Calculated properties

Compound  Theory  Remark  log10(k∞/s⁻¹) at 200 °C  log10(k∞/s⁻¹) at 300 °C  log10(k∞/s⁻¹) at 400 °C
the gas-phase reaction TiEt(NMe2)3 → TiH(NMe2)3 + C2H4  transition-state theory on r²SCAN-D4//PBE0-D3(BJ)  not checked against measurements  -4.5  -1.5  0.7
the gas-phase reaction PH2Cl → PH + HCl  transition-state theory on ωB97M-V  not checked against measurements; the products need a change of spin  -17.7  -12.1  -8.1
gas-phase reaction HfCp(OiPr)3 → HfCpH(OiPr)2 + Me2CO  transition-state theory on r²SCAN-D4//PBE0-D3(BJ)  not checked against measurements; the saddle lies below the separated products  -8.3  -4.4  -1.7
gas-phase reaction ZnH2 → Zn + H2  transition-state theory on PBE0-D3(BJ)  not checked against measurements  -20.4  -14.3  -10.0